Task: estimate the LAK on r²SCAN geometries result for an O atom (bonded to 1 In, 1 Ga and 2 Zn at 1.93 to 2.19 Å) in amorphous InGaZnO4 (cooled at 270 K/ps) (defect-free, quenched sample 1) (remark: such values missed their lab check; a learned potential made the glass).
Answer: nuclear quadrupole coupling constant C_Q of ¹⁷O 1.13 MHz